{"compound": "orthorhombic LiNa2Te3", "space_group": "Cmcm", "method": "PBEsol", "unit cell dimension a [Å]": 14.08, "lattice parameter b [Å]": 8.159, "lattice parameter c [Å]": 6.104, "density ρ [g cm⁻³]": 4.127, "mean nearest-neighbour (NN) spacing [Å]": 3.046, "smallest interatomic separation [Å]": 2.977}
{"compound": "(100)-oriented orthorhombic ordered GaSe0.5S0.5 surface", "space_group": "Pmn21", "system": "5.6 Å film", "method": "HSE06@PBE", "calculated minimum direct band gap [eV]": 0.984}
{"compound": "monoclinic AlGaInN5Sc2", "space_group": "Cm", "method": "PBE0", "remark": "doubtful: it includes the strain energy of another functional's geometry", "enthalpy of mixing ΔH_mix from the Cm end members Sc2InAl2N5 and Sc2InGa2N5 [meV/atom]": -1.663}
{"compound": "monoclinic Ga4Ni3", "space_group": "C2/m", "method": "SevenNet-0 (machine-learned potential)", "remark": "without LO-TO splitting", "maximum zone-center phonon frequency (no LO-TO splitting) [1/cm]": 265}
{"compound": "(10-10)-oriented Fe2P-type Pd2Si surface", "system": "16.7 Å film", "method": "PET-OMAD-S (machine-learned potential)", "E_surf [J/m^2]": 1.69}
{"compound": "orthorhombic Al3In3N8Y2", "space_group": "Cmm2", "method": "optB88-vdW", "remark": "doubtful: it includes the strain energy of another functional's geometry", "E_f [eV atom⁻¹]": -0.96}
{"compound": "monoclinic HNaO", "experiment": "HNaO (Cmcm): formation enthalpy -425.61 kJ/mol (298.15 K)", "method": "PBE", "remark": "doubtful: it includes the strain energy of another functional's geometry", "E_f [eV atom⁻¹]": -1.30}
{"compound": "(10-11)-oriented ilmenite-type LiNbO3 surface", "system": "4.3 Å film", "method": "PBE", "E_surf [J/m^2]": 0.68}
{"compound": "BiSb", "space_group": "R3m", "system": "(11-20) surface, 4.4 Å film", "method": "PBE", "ionization potential (IP) [eV]": 4.34}
{"compound": "ordered W0.5Mo0.5Te2", "system": "Te-site Bi (next to 2 Mo and 1 W) in a sheet, 1 in 24", "method": "BLYP", "calculated largest energy gap near the Fermi level [eV]": 0.952, "calculated gap between the highest occupied and lowest unoccupied levels [eV]": 0.000}
{"compound": "HfPt2Se3S2Te", "space_group": "Cm", "method": "r2SCAN+D3(BJ)", "remark": "doubtful", "average DOS within approximately ±0.4 eV of the Fermi level [states/eV per atom]": 0.157}
{"compound": "Mg2CdZnO4", "space_group": "P3m1", "system": "(11-20) surface, 5.0 Å film", "method": "PBE+D3", "calculated band gap [eV]": 1.82}